crystal & symmetry & method & result \\
\hline
cubic Cs$_{2}$NaSbBr$_{6}$ & Fm$\bar{3}$m & r2SCAN+rVV10 & theoretical density 4.16 g/cc; E$_{hull}$ (compound itself excluded from the hull) 14 meV atom⁻¹; cohesive energy E$_{c}$ 2.92 eV atom⁻¹ \\
GeSi & P-3m1 & HSE06 with spin-orbit coupling & E$_{g}$,dir − E$_{g}$ (HSE06+SOC) 0.03 eV; spin–orbit lowering of the HSE06 gap E$_{g}$ 0.09 eV \\